First-principles data

| formula | system | theory | d(Pd–N), mean over bonds between added atoms and substrate [Å] | d(Si–N), mean over bonds between added atoms and substrate [Å] |
|---|---|---|---|---|
| Pd/Si-terminated Fe2P-type Pd2Si(0001) with one adsorbed N atom per cell | cut with its top layer 1.75 Å above the next (Pd/Si) layer, termination variant 1, 145 Å² surface cell | r2SCAN | 2.32 | 1.75 |